{"formula": "La2TcPt3Si4", "sg": "P-4m2", "xc": "r2SCAN", "electrons per atom (filled shells, La 5d)": 2.2, "band centre from the Fermi level (filled shells, La 5d) [eV]": -2.97, "electrons per atom (filled shells, La 4f)": 0.2, "band centre from the Fermi level (filled shells, La 4f) [eV]": -2.09, "electrons per atom (filled shells, Tc 4d)": 6.4, "band centre from the Fermi level (filled shells, Tc 4d) [eV]": -1.98}
{"formula": "KBeAcF6", "sg": "P21/m", "xc": "r2SCAN", "electrons per atom (filled shells, K 3p)": 6.0, "band centre from the valence band top (filled shells, K 3p) [eV]": -9.22, "electrons per atom (filled shells, Ac 6d)": 0.8, "band centre from the valence band top (filled shells, Ac 6d) [eV]": -1.73, "electrons per atom (filled shells, Ac 5f)": 0.4, "band centre from the valence band top (filled shells, Ac 5f) [eV]": -1.16}
{"formula": "KCuThSe2S", "sg": "Cmcm", "xc": "r2SCAN+rVV10", "electrons per atom (filled shells, K 3p)": 6.0, "band centre from the valence band top (filled shells, K 3p) [eV]": -13.37, "electrons per atom (filled shells, Cu 3d)": 9.7, "band centre from the valence band top (filled shells, Cu 3d) [eV]": -1.54, "electrons per atom (filled shells, Th 6d)": 2.4, "electrons per atom (filled shells, Th 5f)": 0.7}
{"formula": "BaSrIrGe", "sg": "R3m", "xc": "r2SCAN+rVV10", "electrons per atom (filled shells, Ba 5p)": 6.0, "band centre from the Fermi level (filled shells, Ba 5p) [eV]": -13.98, "electrons per atom (filled shells, Ir 5d)": 8.4, "band centre from the Fermi level (filled shells, Ir 5d) [eV]": -2.47, "electrons per atom (filled shells, Ge 4s)": 1.6, "band centre from the Fermi level (filled shells, Ge 4s) [eV]": -8.85}
{"formula": "ScRh2Sb", "sg": "I4/mmm", "xc": "r2SCAN", "electrons per atom (filled shells, Sb 5p)": 3.4, "band centre from the Fermi level (filled shells, Sb 5p) [eV]": -4.82}
{"formula": "Y2Rh5AgB2", "sg": "P4/mbm", "xc": "r2SCAN", "electrons per atom (filled shells, B 2p)": 2.4, "band centre from the Fermi level (filled shells, B 2p) [eV]": -4.08}
{"formula": "La10Bi8O27", "sg": "P1", "xc": "r2SCAN", "electrons per atom (filled shells, Bi 6p)": 1.6, "band centre from the valence band top (filled shells, Bi 6p) [eV]": -3.73, "electrons per atom (filled shells, O 2p)": 4.9, "band centre from the valence band top (filled shells, O 2p) [eV]": -2.43}
{"formula": "ZrCu6Al6", "sg": "Immm", "xc": "r2SCAN", "electrons per atom (filled shells, Zr 4d)": 3.4, "band centre from the Fermi level (filled shells, Zr 4d) [eV]": -2.18, "electrons per atom (filled shells, Cu 3d)": 9.7, "band centre from the Fermi level (filled shells, Cu 3d) [eV]": -3.87, "electrons per atom (filled shells, Al 3p)": 2.5, "band centre from the Fermi level (filled shells, Al 3p) [eV]": -3.96}
{"formula": "LiBa2AgO4", "sg": "P4/mmm", "xc": "r2SCAN", "electrons per atom (filled shells, Ag 4d)": 9.1, "band centre from the valence band top (filled shells, Ag 4d) [eV]": -4.71, "electrons per atom (filled shells, Ba 5p)": 5.9, "band centre from the valence band top (filled shells, Ba 5p) [eV]": -10.57, "electrons per atom (filled shells, O 2p)": 5.2, "band centre from the valence band top (filled shells, O 2p) [eV]": -1.51}
{"formula": "C2H6Se2", "sg": "Fdd2", "xc": "r2SCAN+rVV10", "electrons per atom (filled shells, C 2p)": 3.4, "band centre from the valence band top (filled shells, C 2p) [eV]": -5.21, "electrons per atom (filled shells, H 1s)": 0.6, "band centre from the valence band top (filled shells, H 1s) [eV]": -5.76, "electrons per atom (filled shells, Se 4p)": 4.1, "band centre from the valence band top (filled shells, Se 4p) [eV]": -2.39}
{"formula": "Ti3Ag2In3", "sg": "Immm", "xc": "r2SCAN", "electrons per atom (filled shells, Ti 3d)": 2.9, "band centre from the Fermi level (filled shells, Ti 3d) [eV]": -1.34, "electrons per atom (filled shells, Ag 4d)": 9.8, "band centre from the Fermi level (filled shells, Ag 4d) [eV]": -5.50, "electrons per atom (filled shells, In 5s)": 1.1, "band centre from the Fermi level (filled shells, In 5s) [eV]": -6.39}
{"formula": "La2Pd3AgSn4", "sg": "P-4m2", "xc": "r2SCAN", "electrons per atom (filled shells, La 5d)": 2.1, "band centre from the Fermi level (filled shells, La 5d) [eV]": -2.08, "electrons per atom (filled shells, La 4f)": 0.1, "band centre from the Fermi level (filled shells, La 4f) [eV]": -1.56, "electrons per atom (filled shells, Pd 4d)": 9.3, "band centre from the Fermi level (filled shells, Pd 4d) [eV]": -3.35}
{"formula": "Rb3Sr2NpO6", "sg": "C2/m", "xc": "r2SCAN+U", "electrons per atom (filled shells, O 2p)": 5.1, "band centre from the valence band top (filled shells, O 2p) [eV]": -2.57}
{"formula": "CH4N6", "sg": "P21/c", "xc": "r2SCAN+rVV10", "electrons per atom (filled shells, C 2p)": 2.0, "band centre from the valence band top (filled shells, C 2p) [eV]": -6.61, "electrons per atom (filled shells, H 1s)": 0.5, "band centre from the valence band top (filled shells, H 1s) [eV]": -7.36, "electrons per atom (filled shells, N 2p)": 3.5, "band centre from the valence band top (filled shells, N 2p) [eV]": -4.76}
{"formula": "La3SnS6", "sg": "Cmc21", "xc": "r2SCAN+rVV10", "electrons per atom (filled shells, S 3p)": 4.7, "band centre from the Fermi level (filled shells, S 3p) [eV]": -2.89}
{"formula": "C19H14FN3O3", "sg": "P-1", "xc": "r2SCAN+rVV10", "electrons per atom (filled shells, N 2p)": 2.9, "band centre from the valence band top (filled shells, N 2p) [eV]": -4.96, "electrons per atom (filled shells, F 2p)": 5.3, "band centre from the valence band top (filled shells, F 2p) [eV]": -5.71}
{"formula": "TiRhAuZn", "sg": "P4mm", "xc": "r2SCAN", "electrons per atom (filled shells, Ti 3d)": 2.8, "band centre from the Fermi level (filled shells, Ti 3d) [eV]": -2.32, "electrons per atom (filled shells, Rh 4d)": 8.5, "band centre from the Fermi level (filled shells, Rh 4d) [eV]": -3.06, "electrons per atom (filled shells, Au 5d)": 9.7, "band centre from the Fermi level (filled shells, Au 5d) [eV]": -5.19}
{"formula": "Sc5NiRu4", "sg": "P4/mmm", "xc": "r2SCAN", "electrons per atom (filled shells, Sc 3d)": 1.8, "band centre from the Fermi level (filled shells, Sc 3d) [eV]": -1.86, "electrons per atom (filled shells, Ni 3d)": 8.9, "band centre from the Fermi level (filled shells, Ni 3d) [eV]": -1.76, "electrons per atom (filled shells, Ru 4d)": 7.6, "band centre from the Fermi level (filled shells, Ru 4d) [eV]": -1.72}
{"formula": "TlCaZnBr5", "sg": "C2/c", "xc": "r2SCAN+rVV10", "electrons per atom (filled shells, Tl 6s)": 2.0, "band centre from the valence band top (filled shells, Tl 6s) [eV]": -3.03, "electrons per atom (filled shells, Tl 6p)": 0.8, "electrons per atom (filled shells, Zn 3d)": 10, "band centre from the valence band top (filled shells, Zn 3d) [eV]": -5.56, "electrons per atom (filled shells, Br 4p)": 5.6}
{"formula": "K2Fe(SO4)2·2H2O", "sg": "P-1", "xc": "r2SCAN+U", "electrons per atom (filled shells, K 3p)": 6.0, "band centre from the valence band top (filled shells, K 3p) [eV]": -12.55, "electrons per atom (filled shells, Fe 3d)": 6.2, "band centre from the valence band top (filled shells, Fe 3d) [eV]": -3.09, "electrons per atom (filled shells, H 1s)": 0.4, "band centre from the valence band top (filled shells, H 1s) [eV]": -8.70}
{"formula": "MgPd2", "sg": "C2/m", "xc": "r2SCAN", "electrons per atom (filled shells, Pd 4d)": 9.6, "band centre from the Fermi level (filled shells, Pd 4d) [eV]": -2.59}
{"formula": "Ba2Pt4Zn5", "sg": "Fmmm", "xc": "r2SCAN", "electrons per atom (filled shells, Ba 5p)": 6.0, "band centre from the Fermi level (filled shells, Ba 5p) [eV]": -13.51, "electrons per atom (filled shells, Pt 5d)": 9.4, "band centre from the Fermi level (filled shells, Pt 5d) [eV]": -2.94, "electrons per atom (filled shells, Zn 3d)": 10, "band centre from the Fermi level (filled shells, Zn 3d) [eV]": -7.31}
{"formula": "LaSnBi3", "sg": "Pbcm", "xc": "r2SCAN+rVV10", "electrons per atom (filled shells, La 5d)": 2.2, "electrons per atom (filled shells, La 4f)": 0.2, "band centre from the Fermi level (filled shells, La 4f) [eV]": -1.42, "electrons per atom (filled shells, Sn 5s)": 1.8, "band centre from the Fermi level (filled shells, Sn 5s) [eV]": -6.50, "electrons per atom (filled shells, Sn 5p)": 2.2}
{"formula": "Ba8Ag2P", "sg": "C2/m", "xc": "r2SCAN", "electrons per atom (filled shells, Ba 5p)": 6.0, "band centre from the Fermi level (filled shells, Ba 5p) [eV]": -14.61, "electrons per atom (filled shells, Ag 4d)": 9.9, "band centre from the Fermi level (filled shells, Ag 4d) [eV]": -4.91, "electrons per atom (filled shells, P 3p)": 5.0, "band centre from the Fermi level (filled shells, P 3p) [eV]": -1.99}
{"formula": "RhSn4", "sg": "P3121", "xc": "r2SCAN", "electrons per atom (filled shells, Rh 4d)": 8.4, "band centre from the Fermi level (filled shells, Rh 4d) [eV]": -2.83, "electrons per atom (filled shells, Sn 5s)": 1.5, "band centre from the Fermi level (filled shells, Sn 5s) [eV]": -7.09, "electrons per atom (filled shells, Sn 5p)": 2.4, "band centre from the Fermi level (filled shells, Sn 5p) [eV]": -3.46}
{"formula": "C8H8BrNO2", "sg": "P21", "xc": "r2SCAN+rVV10", "electrons per atom (filled shells, N 2p)": 4.1, "band centre from the valence band top (filled shells, N 2p) [eV]": -5.58, "electrons per atom (filled shells, Br 4p)": 5.0, "band centre from the valence band top (filled shells, Br 4p) [eV]": -2.77}
{"formula": "Sr2SeS", "sg": "R3m", "xc": "r2SCAN+rVV10", "electrons per atom (filled shells, Se 4p)": 5.5, "band centre from the valence band top (filled shells, Se 4p) [eV]": -0.97, "electrons per atom (filled shells, S 3p)": 5.5, "band centre from the valence band top (filled shells, S 3p) [eV]": -1.57}
{"formula": "AuAl", "sg": "Pnma", "xc": "r2SCAN", "electrons per atom (filled shells, Au 5d)": 9.6, "band centre from the Fermi level (filled shells, Au 5d) [eV]": -5.95, "electrons per atom (filled shells, Al 3p)": 2.3, "band centre from the Fermi level (filled shells, Al 3p) [eV]": -4.44}
{"formula": "Rb2BaThO4", "sg": "P2/m", "xc": "r2SCAN", "electrons per atom (filled shells, Rb 4p)": 5.9, "band centre from the valence band top (filled shells, Rb 4p) [eV]": -10.57, "electrons per atom (filled shells, Ba 5p)": 5.9, "band centre from the valence band top (filled shells, Ba 5p) [eV]": -10.67, "electrons per atom (filled shells, Th 6d)": 1.5, "band centre from the valence band top (filled shells, Th 6d) [eV]": -1.96}
{"formula": "K2AuPO4", "sg": "P21/m", "xc": "r2SCAN", "electrons per atom (filled shells, K 3p)": 6.0, "band centre from the valence band top (filled shells, K 3p) [eV]": -13.27, "electrons per atom (filled shells, Au 5d)": 9.5, "band centre from the valence band top (filled shells, Au 5d) [eV]": -3.46, "electrons per atom (filled shells, P 3p)": 1.1, "band centre from the valence band top (filled shells, P 3p) [eV]": -6.40}
{"formula": "RbPuO3", "sg": "Pm-3m", "xc": "r2SCAN+U", "electrons per atom (filled shells, Rb 4p)": 5.9, "band centre from the valence band top (filled shells, Rb 4p) [eV]": -8.94, "electrons per atom (filled shells, Pu 6d)": 1.6, "band centre from the valence band top (filled shells, Pu 6d) [eV]": -2.98, "electrons per atom (filled shells, Pu 5f)": 4.6, "band centre from the valence band top (filled shells, Pu 5f) [eV]": -1.85}
{"formula": "Ca3CuSn3", "sg": "C2/m", "xc": "r2SCAN", "electrons per atom (filled shells, Cu 3d)": 9.8, "band centre from the Fermi level (filled shells, Cu 3d) [eV]": -2.97, "electrons per atom (filled shells, Sn 5s)": 1.6, "band centre from the Fermi level (filled shells, Sn 5s) [eV]": -7.36, "electrons per atom (filled shells, Sn 5p)": 3.7, "band centre from the Fermi level (filled shells, Sn 5p) [eV]": -2.12}